Simulation summary

According to r²SCAN, Pd₅Mg (P6̄2m) has a ρ(300 K) of 21.4 uOhm cm.
At the PBEsol level, Zr₄AlC₂P (P6̄m2) shows a ρ(300 K) of 34.2 uOhm cm.
According to PBEsol, Pd₃In₂S₂ (R3̄m) has a ρ(300 K) of 53.0 uOhm cm.
According to r²SCAN, AgPd (P4/nmm) ((2+2) SL) has a ρ(300 K) of 3.8 uOhm cm.
According to PBEsol, SrAgCuGe₂ (I4̄m2) has a ρ(300 K) of 11.7 uOhm cm.
At the r²SCAN level, RhPdZnGa (P4mm) shows a ρ(300 K) of 9.0 uOhm cm.
According to PBEsol, Ir₂InGa (P4/mmm) has a ρ(300 K) of 6.9 uOhm cm.
According to PBEsol, Y₄Al₂O (I4/mmm) (remark: doubtful) has a ρ(300 K) of 91.1 uOhm cm.
According to PBEsol, Mo₂VC₂ (R3̄m) has a ρ(300 K) of 24.9 uOhm cm.
According to r²SCAN, HfZr₂N₃ (P6̄m2) has a ρ(300 K) of 20.8 uOhm cm.
At the PBEsol level, Mo3N (P6322) shows a ρ(300 K) of 48.1 uOhm cm.
According to r²SCAN, NbAu₃ (P4/mmm) has a ρ(300 K) of 13.7 uOhm cm.